Computed values

Crystal & Symmetry & System & Functional & Remark & Result \\
\hline
reconstructed fluorinated wurtzite ZnO(10$\bar{1}$0) surface bearing F, after replacement of 0.7 O atoms per nm² with 2 F each & - & reaction O(surface) + 2 HF(g) → 2 F(surface) + H2O(g), in-plane supercell area: 1.34 nm2 & RPBE//r2SCAN+rVV10 & not checked against measurements; a rebuilt layer, which a real surface needn't reach & avg. reaction energy, zero to current coverage -0.63 eV \\
amorphous Si3N4 with 4.3 NH2 and 4.3 NH per nm² & - & reaction Ru(tmm)(CO)3 → Ru(tmm)(CO)2* + CO (Ru(tmm)(CO)3 = tricarbonyl(trimethylenemethane)ruthenium) at a full inhibitor layer of trichloro(propyl)silane (bound by Si(nPr)Cl3 + H* → SiC3H7Cl2* + HCl; 2.6 per nm²), less one molecule per cell,, 1.16 nm² cell, gas at 10 Pa & transition-state theory on ωB97M-V//r2SCAN+rVV10 & not checked against measurements; an unconfirmed saddle; its edge-sharing tetrahedra may be unusually reactive; one patch of a glass that a learned potential made; the slab has a lower form; with estimated vibrations & E$_{a}$(from adsorbed state, 250 °C) in the Arrhenius rate law 1.81 eV; log10(k/s⁻¹) from the adsorbed state at 250 °C -4.0; log10 k$_{r}$ (reverse reaction, k$_{r}$ in s⁻¹) at 250 °C 10.2; log10 of the probability of reaction per gas-surface collision at 250 °C -17.2 \\
Hf$_{2}$Si (dihafnium silicide) & #140 & hafnium self-interstitial (Hf$_{i}$) & RPBE + transition-state theory with r2SCAN vibrations & the same calculation in r2SCAN missed its lab check on diffusion in compounds; a lower path may exist & lg D of the defect itself, ⊥ c, 300 °C, D in cm² s⁻¹ -5.5 \\
α-AlF3(01-12) with one added AlF3 unit & - & reaction Al(hfac)* + F* + Hhfac(g) → Al(hfac)2* + HF(g) at the added Al atom (originally bonded to 5 F), 1.92 nm² cell & HSE06-D3(BJ)//r2SCAN+rVV10 & not checked against measurements; a state may be metastable; crowded by its periodic images & reaction energy for uptake of the ligand -0.63 eV \\
m-hafnia & - & interstitial cobalt (Co$_{i}$), charge +2, spin 1/2, about Ci symmetry, nucleus: Co with 4 O at 1.87 to 1.89 Å and 2 Hf at 2.53 Å, part of the defect and with the most spin & PBEsol on HSE06 geometries & - & atomic spin population (Voronoi partitioning) 0.947 electrons \\
wurtzite AlN with 8.33% Zn and 8.33% Hf on the cation sublattice & - & (0001) epitaxial film, +1% biaxial strain, alloy modeled by one Al$_{40}$Zn$_{4}$Hf$_{4}$N$_{48}$ SQS & DFT (LDA) & the same calculation in r2SCAN+rVV10 missed its lab check & ε$_{∞}$,⊥ 4.96; electronic dielectric constant along [0001] 5.27 \\
Σ5 (201) twin boundary in B20 CoSi & - & - & RPBE & not checked against measurements & grain boundary energy 1.255 J/m² \\
substitutional Al on one Si site 5.1 Å below the Si-terminated PtSi(011) surface & - & indexed with b < a < c & BEEF-vdW on rescaled rev-vdW-DF2 geometries & the same calculation in rev-vdW-DF2 missed its lab check on pure metals & E$_{f}$(Al_Si) with respect to solid Al and Si -0.82 eV \\